Computed values

[PBEsol] orthorhombic MnFe2CoNi intermetallic (Fmm2): longest distance from Fe to its first shell of neighbours = 2.425 Å
[PBEsol] Fe5Ge2 (Ibam), -2% biaxial strain in the (001) plane: longest distance from Fe to its first shell of neighbours = 2.792 Å, strain normal to the (001) plane = 2.312 %
[PBEsol] orthorhombic CaFeSi2 (calcium iron silicide) (Cmcm), under 10 GPa: longest distance from Fe to its first shell of neighbours = 2.294 Å, change in volume = -8.703 %
[HSE06+D3] monoclinic FeNb2S6 (iron niobium sulfide) (Cm), under uniaxial strain of +0.8% in the [010] direction: longest distance from Fe to its first shell of neighbours = 2.306 Å, mean transverse strain = -0.204 %
[r²SCAN] orthorhombic Fe3Co intermetallic (Immm), ε_biax = +4.5% in the (010) plane: longest distance from Fe to its first shell of neighbours = 2.620 Å, strain normal to the (010) plane = -3.049 %
[r²SCAN] orthorhombic ordered Fe2Si1.5Ge1.5 (C222), under uniaxial strain of -1.5% in the [001] direction: longest distance from Fe to its first shell of neighbours = 2.938 Å, mean transverse strain = 0.359 %
[PBEsol] Fe5Co2Ni (Cmm2), +1% uniaxial strain along [100]: longest distance from Fe to its first shell of neighbours = 2.440 Å, mean transverse strain = -0.438 %
[r²SCAN] orthorhombic Mn3Fe2Co2 intermetallic (Fmmm), under 6 GPa (remark: doubtful: the run may have ended in a false, metastable or unconverged electronic or spin state): longest distance from Fe to its first shell of neighbours = 2.870 Å, change in volume = -13.36 %